Calculated properties

Calculations on Ti2VC3 in Immm with HSE06 hybrid DFT yield a formation enthalpy of -0.88 eV per atom.
Calculations on Mg2RhAl2In in C2/m with DFT-LDA yield a formation enthalpy of -0.32 eV per atom.
With SevenNet-0 (machine-learned potential), we obtain for Ti4TaCo5 in P4/mmm a formation enthalpy of -0.38 eV per atom.
Calculations on KInH₂ in Cmcm, orthorhombic with DFT-LDA yield a formation enthalpy of -0.31 eV per atom.
Calculations on SnP in R3m with RPA@r²SCAN yield a formation enthalpy of 0.00 eV per atom.
With PET-OMAD-S (machine-learned potential), we obtain for Ca3As2P in P-62m a formation enthalpy of -1.11 eV per atom.
With r²SCAN+rVV10, we obtain for Sn2HfO4 in P42/mbc a formation enthalpy of -2.40 eV per atom.
Calculations on Cd₂Zn₂SSe₃ in Amm2, orthorhombic with PET-MAD-S 1.6 (machine-learned potential) yield a formation enthalpy of -0.82 eV per atom.
With r²SCAN+rVV10, we obtain for ZnWSe₄ in C2/c, monoclinic a formation enthalpy of -0.26 eV per atom.
Calculations on Na₂YSbS₄ in P2/m, monoclinic with r2SCAN meta-GGA yield a formation enthalpy of -1.47 eV per atom.
With GGA-PBEsol, we obtain for NbNi₂Ga in P4/mmm, tetragonal a formation enthalpy of -0.34 eV per atom.
With r2SCAN meta-GGA, we obtain for SrSiO₃ in Pm-3m, cubic a formation enthalpy of -2.99 eV per atom. Experimentally, SrSiO3 (C2/c) has a formation enthalpy of -1633.9 kJ/mol (298 K).
With HSE06 hybrid DFT, we obtain for Zr₂TiRh in P4/mmm, tetragonal a formation enthalpy of -0.46 eV per atom.
Calculations on Hg5S4Se in Cm with vdW-DF3-opt2 (remark: doubtful: it includes the strain energy of another functional's geometry) yield a formation enthalpy of -0.17 eV per atom.
Calculations on CuGa₂AsSeS in C222₁, orthorhombic with PET-MAD-S 1.6 (machine-learned potential) yield a formation enthalpy of -0.56 eV per atom.
With r²SCAN+rVV10, we obtain for YSc2Ga3N6 in P-3m1 a formation enthalpy of -1.14 eV per atom.